Computed values

PBEsol with a finer k-mesh on r2SCAN+rVV10 geometries gives a shorted FeCAP made of (001)-oriented Pca21 Hf0.5Zr0.5O2 and W(110) electrodes (8 cation planes, ordered alloy, bcc W in-plane strained to the film, abrupt interfaces and one domain, polarization from a cubic fluorite reference pointing toward the top interface, single O atom inserted between cation planes 2 and 3 from the bottom, one per 79 Å², neutral) (remark: not checked against measurements; the added atom left the layer that it was put in) a formation energy of the added O, relative to O2 at 0 K, uncorrected of -0.95 eV.